Simulation summary

| Formula | Symmetry | Theory | Remark | Formation energy [eV/atom] |
|---|---|---|---|---|
| Ca3RhCu | Pmmn, No. 59 | PET-OMAD-S (machine-learned potential) | - | -0.20 |
| Li4Ba2AsP3 | Amm2, No. 38 | DFT (PBEsol) | - | -0.86 |
| SnSiO4 | Cmmm, No. 65 | PBEsol+D3(BJ) | doubtful: it includes the strain energy of another functional's geometry | -2.26 |
| BaSnS3 | Pnma, No. 62 | DFT (r2SCAN) | - | -1.35 |